Within r²SCAN+rVV10, a (10-10)-oriented surface of SrBe<sub>3</sub>O<sub>4</sub> in P-62c, no. 190 is found to have a surface energy of 1.45 J/m2.
Within HSE06+D3, Pb3BiO4I in Cmcm is found to have a formation energy of -1.09 eV/atom.
Within our DFT code (r²SCAN), 10^20.52 cm⁻³ Nb-doped MoTe<sub>2</sub> from growth at 800 °C and anion share 0.3 (remark: an upper limit) is found to have a log10 of the compensating charge per cm³ of 12.
ZnIn2Te4 in I-4 was studied in HSE06+D3, where its formation energy equals -0.44 eV/atom.
USiS in P4/nmm was studied in r2SCAN meta-GGA (remark: the magnetic order is undecided), where its largest atomic moment equals 2.04 μB, its magnetisation equals 0.00 T, its size of the spin polarisation at Fermi level equals 0.0 % and its lead of parallel spins over the best other order equals -1 meV per magnetic atom.
Within PBE-D3(BJ), LAU-type SiGeO4 at 235 K and 3 bar is found to have an energy above the quartz form of 17.8 kJ/mol per T.
Within r2SCAN meta-GGA, KGeIO6 in P312 is found to have a formation energy of -1.16 eV/atom.
HgCd<sub>2</sub>Cl<sub>6</sub> in R-3m, no. 166 was studied in r²SCAN+rVV10, where its calculated band gap equals 2.78 eV.
Sr2GaNbO6 in I4/m was studied in r2SCAN meta-GGA, where its formation energy equals -2.98 eV/atom.
Interstitial H in HoRuGa3 in Pm-3m was studied in r2SCAN meta-GGA (remark: 4f moments left out), where its binding energy of one added H atom equals -0.19 eV, its volume that one added H atom takes up equals 3.1 Å³ and its change of the cell's net moment with one H atom added equals 0.00 μB.
Within r²SCAN+rVV10, Ba<sub>2</sub>Pd in R-3m, no. 166 is found to have a density of 4.72 g/cm³, a cohesive energy of 3.38 eV/atom and a states at Fermi level of 0.438 per eV per atom.
Within r²SCAN+rVV10, against HSE06's band edges, hydrogen at an interstitial site in LiCs2SbCl6 in Fm-3m is found to have a defect's deepest level, from the nearer band edge of 1.82 eV, a defect's donor level, below the conduction-band bottom of 1.82 eV and a defect's acceptor level, above the valence-band top of 1.92 eV.
CdBrCl in P2/m, no. 10 was studied in r²SCAN+rVV10, where its formation energy equals -1.24 eV/atom.
Within VASP (PBEsol with hybrid band edges), 10^19.55 cm⁻³ Na-doped SnS from growth at 500 °C and anion share 1 (remark: in holes, at the solubility limit) is found to have a log10 of the doping limit per cm³ of 20.23.
BiPdTe in P213 was studied in r2SCAN meta-GGA, where its net magnetic moment equals 0.00 μB/atom.
Within DFT (PBE), the BrSi–Si(NH<sub>2</sub>) dimer structure (ε = +2%) is found to have a strain and crowding energy of -0.03 eV per dimer and an ionisation energy of 4.64 eV.